crystal	symmetry	case	functional	remark	result
amorphous oxide with a metal composition of In:Ga:Zn = 3:1:1	-	O atom (bonded to 3 In and 1 Ga at 1.82 to 2.39 Å), defect-free, quenched sample 8	HSE06 on r2SCAN geometries	such values missed their lab check; a learned potential made the glass	oxygen-17 quadrupolar coupling C_Q -2.44 MHz
the reaction MoCl5* → MoCl4* + Cl* on Mo(110) precovered with 14.3 Al per nm²	-	1.12 nm² cell	RPBE//rev-vdW-DF2	the top lies below the separated reactants or products	transition-state energy relative to the gas-phase reactant -2.59 eV
V_O–H complex near the m-HfO2(001)/a-SiO2 interface	-	0.5 Å into the monoclinic HfO2 from interface 2	TASK	one site in one model; a metastable level in HSE06; the passivant doesn't stay bonded at the defect; includes a wider rearrangement of the stack; its depth differs with its charge; the same calculation in HSE06 missed its lab check	(+3/+2) charge transition level above the VBM of monoclinic HfO2 2.52 eV; (+2/+1) charge transition level above the VBM of monoclinic HfO2 1.69 eV
amorphous form of Ga2O3	-	O atom (bonded to 3 Ga; 3.53 Å from the defect) at interstitial H (charge +1; as a hydroxyl; nearest metals Ga at 2.4 Å, Ga at 2.7 Å, Ga at 3.1 Å, Ga at 3.3 Å and Ga at 3.3 Å)	HSE06 on r2SCAN geometries	such values missed their lab check; a learned potential made the glass	oxygen-17 quadrupolar coupling C_Q 6.55 MHz
Si(100)-(2×1), with one H on each dimer atom	-	reaction Si-H* + Co(iPr-amd)2 → Si-Co(iPr-amd)* + HiPr-amd (ligand exchange on a hydrogen-ended surface; iPr-amd = N,N'-diisopropylacetamidinato), 1.18 nm² cell	r2SCAN+rVV10	a structure isn't fully relaxed; crowded by its periodic images	ZPE(TS) − ZPE(separated reactants) -0.07 eV
tetragonal rutile SnO2	-	nearest-neighbor Zn_Sn–N_O pair, charge -2, spin 1/2, about C2v symmetry, nucleus: Sn with 6 O at 2.02 to 2.07 Å, 4.72 Å from the atom with the most spin	DD-PBE0 on HSE06 geometries	the isotropic part lacks core polarization	isotropic component of the tin-119 hyperfine tensor 41.2 MHz; anisotropic part (A∥ − a)/2 of the ¹¹⁹Sn hyperfine interaction 0.85 MHz
monoclinic ZrO2	P2_1/c	Se_O defect, on the O site with 3 Zr neighbours at a mean 2.09 Å, net spin 1 μB at charge +3 and 0 μB at charge +2	HSE06	it has rearranged away from the named sites; one charge is never the lowest (negative U)	trap level E_t − E_v (+3/+2) 1.38 eV; trap depth E_c − E_t (+3/+2) 3.91 eV
gas-phase dissociative ionization e⁻ + La(NMe2)2(OH) → La(NMe2)(OH)⁺ + NMe2 + 2 e⁻	-	-	PBE0-D3(BJ)//ωB97X-D3(BJ)	not checked against measurements	0 K thermochemical limit for the reaction 7.92 eV
amorphous oxide with a metal composition of In:Ga:Zn = 1:4:1	-	Zn atom (bonded to 4 O; 3.35 Å from the defect) at an O vacancy with one H 2.5 Å away (charge +1; as H on metal; the missing O was bonded to 3 Ga; the metals nearest to the vacant site are Ga at 1.8 Å, Ga at 2.2 Å, Ga at 2.3 Å, Zn at 2.8 Å and Ga at 3.1 Å)	r²SCAN	such values missed their lab check; a learned potential made the glass	electric quadrupole interaction constant C_Q(⁶⁷Zn) -27.9 MHz; quadrupolar asymmetry parameter η_Q 0.43
InAl3P4	P-43m	Na_i defect, an ordered alloy, in the growth that favours it most, with chemical potentials relative to the elements of -0.6 eV for Na	r2SCAN with HSE06 band edges + a hydrogenic model with r2SCAN's band mass	a lower state may be missing; not checked against measurements	E_form at the VBM (q = 0) 2.52 eV
amorphous oxide with a metal composition of In:Ga:Zn = 4:2:3	-	O atom (bonded to 4 In; to 3 In without the defect; 3.90 Å from the defect) at an O vacancy with one H 2.2 Å away (charge -1; as H on metal; the missing O was bonded to 2 In and 2 Ga; the metals nearest to the vacant site are In at 1.5 Å, Zn at 1.7 Å, In at 2.3 Å, Ga at 2.8 Å and Ga at 3.7 Å)	LAK on r2SCAN geometries	such values missed their lab check; a learned potential made the glass; metals trap two of the electrons, and in HSE06 such forms are almost never as stable as charge +1; the sign means little, as η is near 1	oxygen-17 quadrupolar coupling C_Q -2.49 MHz
aqueous hydrolysis of Si(OH)3-OH at the Si–O linkage	-	6 further explicit waters, in pure water, associative path	ωB97M-V/C-PCM//B3LYP-D4	this method missed its lab check	ΔG(separated reactants → reactant complex) at 25 °C 3.5 kJ/mol; ΔG of the first intermediate (adduct) vs. separated reactants at 25 °C 80.9 kJ/mol; G(TS2, 2 H transfers) − G(separated reactants) at 25 °C 87.0 kJ/mol; free energy of intermediate 2 (an adduct) with respect to the isolated reactants at 25 °C 57.4 kJ/mol; ΔG(separated reactants → Si-O cleavage TS3) at 25 °C 56.2 kJ/mol; G(product complex) − G(separated reactants) at 25 °C 8.7 kJ/mol
amorphous In-Ga-Zn oxide (In:Ga:Zn = 1:2:1)	-	In atom (bonded to 6 O; 3.64 Å from the defect) at interstitial H (charge -1; as a hydroxyl; nearest metals Ga at 2.5 Å, Ga at 2.5 Å, Ga at 2.8 Å, In at 2.8 Å and In at 3.0 Å)	LAK on r2SCAN geometries	such values missed their lab check, which had only other elements; a learned potential made the glass; it may ionize in a larger cell; metals trap two of the electrons, and in HSE06 such forms are almost never as stable as charge +1; includes a lasting rearrangement of the glass	indium-115 quadrupolar coupling C_Q 156 MHz
clean Pt(111) surface	-	O atom (in CH2O; bonded to C, and to 2 Pt of the surface) of the adsorbed product of the step OMe* → H2C=O* + H* (earlier: OMe is adsorbed alone), coverage 0.94 per nm²	PBEsol ΔSCF on r2SCAN+rVV10 geometries	the program warned about the relaxation's electronic state; the product may have lower forms	O 1s core-level binding energy (CLBE, Fermi-level reference, aligned to one measured peak) 530.53 eV
GaAs	-	vanadium substitutional on gallium, charge 0, spin 1, about Td symmetry, nucleus: V with 4 As at 2.47 Å, part of the defect and with the most spin	DD-PBE0 on HSE06 geometries	-	atomic spin population (Voronoi partitioning) 2.114 electrons
H-covered 4H-SiC(11-20)	-	neutral S atom on C's site, 1.07 nm² cell	r2SCAN+rVV10	includes a rearrangement of the surface	Hirshfeld charge of the S atom (in the fourth atomic layer) 0.07 e
MoSi2	I4/mmm	freestanding nanowire (growth direction [100], diameter 2.04 nm), 78 atoms per repeat, as Mo26Si52	r²SCAN	magnetic here, unlike the bulk, perhaps spuriously	mean bond-length relaxation (d_relaxed − d_ideal)/d_ideal from the ideal cut -0.7 %; maximum wire width measured from nucleus to nucleus 19.7 Å
amorphous oxide with a metal composition of In:Ga:Zn = 4:1:1	-	O atom (bonded to 1 In, 1 Ga and 2 Zn; 3.90 Å from the defect) at interstitial H (charge -1; as a hydroxyl; nearest metals Zn at 2.4 Å, In at 2.7 Å, In at 3.1 Å, Ga at 3.1 Å and Ga at 3.2 Å)	r²SCAN	such values missed their lab check; a learned potential made the glass; it may ionize in a larger cell; metals trap two of the electrons, and in HSE06 such forms are almost never as stable as charge +1; includes a lasting rearrangement of the glass	oxygen-17 quadrupolar coupling C_Q -3.51 MHz; quadrupolar asymmetry parameter η_Q 0.69
NbSi2	P6_222	Mn_Si defect	optB86b-vdW on r2SCAN geometries	not checked against measurements	defect formation energy of dissolved Mn, chemical potentials fixed by bulk Mn and bulk Si 1.46 eV
[Mn(C2H3O2)(OH)(H2O)4] in water	-	distorted octahedral, sextet, ligand bound by 1 carboxyl O; ligand, in any protonation state: acetate	ωB97M-V/SMD//B3LYP-D4 with no outer waters	-	Wiberg bond order of the Mn–O(carboxyl) bond 0.20; Wiberg bond order of the Mn–hydroxide bond 0.29; lowest Mn–O(H2O) WBI 0.09; max. WBI(Mn–OH2) 0.14
MgO	Fm-3m	Co on Mg's site, net spin 3 μB at charge 0 and 2 μB at charge -1	DD-r2SCAN	such values missed their lab check	reorganization energy in charge state 0, from the optimized geometry of charge state -1 1.28 eV; Huang–Rhys factor in charge state 0, starting from the geometry of charge state -1 16; effective phonon energy at charge 0, 0/-1 configuration coordinate 74 meV; reorganization energy in charge state -1, from the optimized geometry of charge state 0 1.27 eV; Huang–Rhys factor in charge state -1, starting from the geometry of charge state 0 16; effective phonon energy at charge -1, 0/-1 configuration coordinate 73 meV
bare TiSi2 (001) substrate (C54 phase)	-	surface Si atom (bonded to 2 Si and 3 Ti, and to S of the adsorbate; 0.1 Å below the adsorbate-free surface's top heavy atom) beside reacted SF4 (split into S (on Si and Ti), 3 × F (on Ti) and F (on Si and Ti)), coverage 0.64 per nm²	RPBE ΔSCF on r2SCAN+rVV10 geometries	its lab check passed, but had no case like this; the thin slab distorts; the surface is metastable, as it has a lower form; other products may be lower	Si 2p3/2 core-level binding energy (CLBE, Fermi-level reference, aligned to one measured peak) 99.71 eV; silicon 2p3/2 core-electron binding energy shift (ΔCEBE) from the same level in the substrate 0.63 eV
Al(CH3)3Cl* → Al(CH3)3* + Cl* on the Al-terminated Ni2Al3(10-11) surface	-	-	harmonic transition-state theory on optB88-vdW//rev-vdW-DF2	the same calculation in rev-vdW-DF2 missed its lab check on barriers; the saddle has no imaginary mode on a rigid slab; an earlier saddle may be higher	log10 k_f(200 °C) in s⁻¹ 8.8; log10 k_f(300 °C) in s⁻¹ 9.2; log10 k_f(400 °C) in s⁻¹ 9.5; 300 °C reverse rate constant per site at unit coverages, log10(k/s⁻¹) 7.0
elementary step HCOOH* ⟶ HCOO* + H* on a Rh(111) surface precovered with hexafluoroacetylacetonate at 1.3 nm⁻²	-	1.57 nm² cell, hfac: hexafluoroacetylacetonate	RPBE//rev-vdW-DF2	not checked against measurements	reaction energy with each species adsorbed separately -0.39 eV
gaseous Cr(CO)6	-	name: hexacarbonylchromium	binary-encounter-Bethe (BEB) theory on G0W0 levels//ωB97X-D3(BJ)	not checked against measurements	peak electron-impact total ionization cross section (TICS) 21.8 Å²; peak position of the electron-impact ionization cross section 95 eV
a-SiO2 with 1.4 free OH/nm²	-	ligand transfer O* + POCl3 → O-POCl2* + Cl*, which hands Cl to a top Si atom (originally bonded to 4 O), 1.45 nm² cell	r2SCAN+rVV10	not checked against measurements; a lower path may exist; one patch of a glass that a learned potential made; the site is in a strained three-membered ring; the surface is metastable, as it has a lower form	barrier height measured from the adsorbed state 2.25 eV; saddle-point energy relative to the separated reactants 1.43 eV; reverse activation energy 3.49 eV; effective barrier, defined as the largest rise from any state to a later state 2.25 eV
aqueous [Ba(C2H6O7P2)(H2O)7]	-	tricapped trigonal prismatic, singlet, ligand bound by 2 phosphoryl O, protonated at alcohol O and phosphoryl O ×2; ligand, in any protonation state: 1-hydroxyethane-1,1-diphosphonate	ωB97M-V/SMD//B3LYP-D4 with 12 explicit outer waters	-	total IAO charge of the explicit outer hydration shell -0.03 e
amorphous Ga-Zn oxide (Ga:Zn = 1:1)	-	Zn atom (bonded to 4 O at 1.92 to 2.14 Å), defect-free, quenched sample 4	r²SCAN	such values missed their lab check; a learned potential made the glass	electric quadrupole interaction constant C_Q(⁶⁷Zn) 30.9 MHz; quadrupolar asymmetry parameter η_Q 0.13
a-Si3N4 with NH2 and NH surface densities of 4.3 and 4.3 nm⁻²	-	band of the scissor of NH2 bonded to Si (2 modes per cell) at the reacting site after the step N-H* + Hf(NMe2)4 → N-Hf(NMe2)3* + HNMe2, 1.2 nm² cell	rev-vdW-DF2	such values missed their lab check in r2SCAN+rVV10; one small patch, and a learned potential made the glass; the product may have lower forms	intensity-weighted average harmonic wavenumber 1490 cm⁻¹
amorphous oxide with a metal composition of In:Ga:Zn = 10:1:1	-	O atom (of a hydroxyl; neighbours Ga at 1.94 Å (which has 5 O), In at 2.31 Å (4 O), In at 2.52 Å (6 O); H at 0.992 Å; 0.99 Å from the defect) at interstitial H (charge -1; as a hydroxyl; nearest metals Ga at 2.5 Å, In at 2.7 Å, In at 2.9 Å, In at 2.9 Å and In at 2.9 Å)	LAK ΔSCF on r2SCAN geometries	a learned potential made the glass; metals trap two of the electrons, and in HSE06 such forms are almost never as stable as charge +1; without the cell's charged background, about 0.2 eV higher per unit of positive charge	E_B(O 1s) − ⟨E_B(O 1s, defect-free film)⟩ 0.75 eV
amorphous In-Ga oxide (In:Ga = 1:1)	-	O atom (bonded to 1 In and 2 Ga; 2.96 Å from the defect) at an O vacancy holding one H (charge +1; as H on metal; the missing O was bonded to 1 In and 2 Ga; nearest metals Ga at 1.9 Å, In at 2.3 Å, Ga at 2.8 Å, In at 3.5 Å and In at 3.6 Å)	r²SCAN	such values missed their lab check; a learned potential made the glass	oxygen-17 quadrupolar coupling C_Q 3.68 MHz; quadrupolar asymmetry parameter η_Q 0.42
alpha-Al2O3	R-3c	interstitial Ag, net spin 0 μB at charge +1 and 1 μB at charge 0	HISS	the same atoms are lower as another defect; one charge is never the lowest (negative U); from an extrapolated curve; such barriers missed their lab check, and real ones can be far lower	classical electron capture barrier at charge +1 from the configuration coordinate diagram 0.02 eV; Marcus electron-capture barrier, q = +1 0.00 eV